First-principles data

wurtzite GaN (space group P63mc, hexagonal), complex formed by Ga-site Mn and Ga-site Mg, 0 charge state, S = 3/2, symmetry close to Cs; PBEsol on HSE06 geometries; total spin population on the Ga atoms 0.14 electrons; total spin population on the Mg atoms 0.01 electrons; total spin population on the Mn atoms 2.68 electrons; total spin population on the N atoms 0.17 electrons
HfZrO4 (space group Pc), Ga on Hf's site next to La on Zr's site, polar orthorhombic phase, Hf and Zr in alternate (001) planes, charge -1, spin 1/2, about C1 symmetry; DFT-HSE06 (remark: this charge is never the stable one); total spin population on the Ga atoms -0.01 electrons; total spin population on the Hf atoms 0.00 electrons; total spin population on the La atoms 0.02 electrons; total spin population on the O atoms 1.02 electrons; total spin population on the Zr atoms -0.03 electrons
zinc-blende GaP (space group F-43m), Ga on P's site, charge -1, spin 1/2, about Cs symmetry; DD-PBE0 on HSE06 geometries; total spin population on the Ga atoms 0.64 electrons; total spin population on the P atoms 0.36 electrons
tetragonal rutile SnO2, complex formed by an O-site vacancy and Sn-site Ga, +2 charge state, S = 1/2, symmetry close to Cs; r²SCAN on HSE06 geometries; total spin population on the Ga atoms -0.01 electrons; total spin population on the O atoms 1.03 electrons; total spin population on the Sn atoms -0.02 electrons
beta-Ga2O3 (space group C2/m, monoclinic), complex formed by Ga-site Si and Ga-site Li, charge +1, spin 1, on the Ga site with 4 O at a mean 1.84 Å and the Ga site with 4 O at a mean 1.84 Å, about C1 symmetry; DFT-HSE06; total spin population on the Ga atoms -0.04 electrons; total spin population on the Li atoms 0.00 electrons; total spin population on the O atoms 2.04 electrons; total spin population on the Si atoms 0.00 electrons
rock-salt MgO, complex formed by Mg-site Li and Mg-site Ga, +1 charge state, S = 1/2, symmetry close to Cs; r²SCAN on HSE06 geometries (remark: HSE06, which gave the structure, may spread the hole too far); total spin population on the Ga atoms 0.00 electrons; total spin population on the Li atoms 0.00 electrons; total spin population on the Mg atoms -0.03 electrons; total spin population on the O atoms 1.03 electrons